LDA gives the monoclinic Pt3S2Se4 (010) surface in Cm, No. 8 (film thickness 3.7 Å) a CBM depth below vacuum of 4.69 eV.

GGA-PBEsol gives a selenium dopant on a phosphorus site in murashkoite (iron monophosphide) ((001)-oriented, in-plane biaxial strain of +4.5%, 1 of 16 sites doped) an electronic density of states near the Fermi level (within about 0.4 eV) of 0.576 states/eV per atom, a spin polarization P close to the Fermi level of -2.34 %, a net magnetic moment of the simulation cell (spin only) of 0.298 μB and a largest local magnetic moment (spin contribution) of 0.768 μB.

GGA-PBEsol gives Y2Sc4InGaN8 in Pm (remark: doubtful) an electron effective mass m* of 0.35 m_0.

GGA-PBEsol predicts that the rhombohedral Si5CGe4 (11-20) surface in R3m, No. 160 (film thickness 5.6 Å) has a work function of 4.77 eV.

As measured, WN (P-6m2) has a = 2.893, c = 2.826 Å (hexagonal, WC type (Bh), possibly oxygen-containing). GGA-PBE gives δ-WN in P-6m2 a lattice parameter a of 2.869 angstrom and a cell length c of 2.900 angstrom.

GGA-PBEsol predicts that As substituting for S in a sheet of GaSBr (25% As) (remark: doubtful) has a work function of 5.85 eV.

GGA-PBE predicts that a tantalum dopant on a molybdenum site in orthorhombic WMoO6 in Amm2, No. 38 (substituted fraction x = 1/4) has a ΔE_sub of -1.12 eV.

LDA gives a neutral Ge vacancy (next to 3 Te and 1 Ti) in HfTiGe2Te8 in Cm (36-atom cell, from the pure elements) (remark: doubtful: it includes the strain energy of another functional's geometry) an E_form of 1.69 eV.

HSE06@PBE gives a nanosheet of rhombohedral WSSe in R3m, No. 160 (3-layer slab) (remark: doubtful) a CBM depth below vacuum of 4.81 eV.

MACE-MPA-0 (machine-learned potential) gives orthorhombic CoPt2Ni in Pmmm, No. 47 a lowest zone-centre optic mode frequency (negative when imaginary) of 82.29 1/cm.

GGA-PBEsol gives a sheet of ZrSn2Se3S3 (remark: doubtful) a CBM depth below vacuum of 5.68 eV.

MACE-MPA-0 (machine-learned potential) predicts that orthorhombic ZrTi4N5 in Immm, No. 71 has a cell volume per atom of 10.2 Å3/atom.

r²SCAN+D3(BJ) gives a nanosheet of rhombohedral InGaSe2 in R3m, No. 160 (4-layer slab) an energy of cleavage of 0.28 J m⁻².

GGA-PBEsol predicts that a neutral S vacancy (next to 3 Mo) in WMoS4 in P-6m2 (24-atom cell, from the pure elements) (remark: doubtful: it includes the strain energy of another functional's geometry) has an E_form of 3.11 eV.

GGA-PBE predicts that the (11-20) surface of wurtzite HgS in P63mc (10.4 Å film) (remark: doubtful: the cells may differ in a second way, such as a distortion that only some of them made, so their differences needn't come from the stated change) has a CBM depth below vacuum of 4.19 eV.

GGA-PBEsol predicts that an antimony dopant on a germanium site (site 1 of 7) in monoclinic Ge7Si3 in Cm, No. 8 (substituted fraction x = 1/21) has a ΔE_sub of 0.89 eV.

GGA-PBEsol gives the monoclinic PbBi (010) surface in P21/m, No. 11 (film thickness 4.5 Å) an average distance from each atom to its closest neighbor of 3.129 angstrom, a separation of the film's two opposite outermost atomic planes of 2.393 angstrom and a shortest interatomic distance of 3.089 angstrom.

GGA-PBEsol gives the rock-salt magnesium oxide (110) surface (film thickness 13.4 Å) an average distance from each atom to its closest neighbor of 2.059 angstrom, a separation of the film's two opposite outermost atomic planes of 11.83 angstrom and a shortest interatomic distance of 2.006 angstrom.

PET-OMAD-S (machine-learned potential) gives W substituting for Nb in NbMo3N4 in P-6m2 (1 in 4) a ΔE_sub of 1.39 eV.

GGA-PBE gives the (100) surface of MgTaNbO6 in P-421m (9.5 Å film) (remark: doubtful: it includes the strain energy of another functional's geometry) a surface energy γ of 0.98 J m⁻².

PBE+D2 gives a nanosheet of tetragonal Ge2CO2 in I-4m2, No. 119 (5-layer slab) a CBM depth below vacuum of 5.99 eV.

PBE+D3(BJ) predicts that a neutral arsenic vacancy defect (next to 4 In) in trigonal InGaNAs in P3m1, No. 156 (32-site supercell, all Δμ = 0 relative to the elemental phases) (remark: doubtful: it includes the strain energy of another functional's geometry) has an E_form of 0.01 eV.

PBE+D3 gives the wurtzite gallium antimonide (11-20) surface in P63mc, No. 186 (film thickness 10.7 Å) (remark: doubtful: it includes the strain energy of another functional's geometry) a surface energy γ of 0.56 J m⁻².

SevenNet-l3i5 (machine-learned potential) gives the monoclinic IrCS4 (010) surface in P21/c, No. 14 (film thickness 5.7 Å) a surface energy γ of 0.35 J m⁻².

r²SCAN0+D4 predicts that orthorhombic MgCdZn2O4 in Amm2, No. 38 has a calculated lowest direct bandgap of 3.205 eV.

GGA-PBE gives a gallium dopant on a tin site (site 2 of 2) in tetragonal HgZn2Sn3P6 in P-4m2, No. 115 (substituted fraction x = 1/6) a lattice parameter a of 4.036 angstrom, a cell length c of 17.47 angstrom, an average bond length at the dopant site (4 nearest neighbors) of 2.414 angstrom and a volumetric strain based on volume per atom of -2.119 %.

PBE+D3(BJ) predicts that Pt2SSe3 in P-3m1 has an electronic density of states near the Fermi level (within about 0.4 eV) of 0.243 states/eV per atom.

r²SCAN predicts that monoclinic Sn2SiGeO8 in Pm, No. 6 (remark: doubtful: it includes the strain energy of another functional's geometry) has an energy of mixing ΔE_mix (reference states: SnSiO4 and SnGeO4, both in space group Pmn21) of 3.055 meV per atom.

GGA-PBEsol predicts that monoclinic MgSc in C2/m, No. 12 has a mean interatomic distance between scandium and its 12 nearest neighbouring atoms of 3.197 angstrom and a mean interatomic distance between magnesium and its 12 nearest neighbouring atoms of 3.193 angstrom.

PET-OMat-S (machine-learned potential) predicts that monoclinic GeHf2SnSi2N8 in Pm, No. 6 has a maximum phonon frequency at Γ (simulation cell) of 932.8 1/cm and an energy of mixing ΔE_mix (reference states: GeSn3Si2N8 and GeHf3Si2N8, both in space group Pm) of -2.753 meV per atom.

optB88-vdW predicts that Se substituting for P (site 2 of 2) in Na3BP2 in P21/c (1 in 8) (remark: doubtful: it includes the strain energy of another functional's geometry) has a ΔE_sub of 0.56 eV.

GGA-PBEsol gives the (100) surface of Co2GeSi in P21 (4.5 Å film) (remark: doubtful: it includes the strain energy of another functional's geometry) a surface energy γ of 1.74 J m⁻².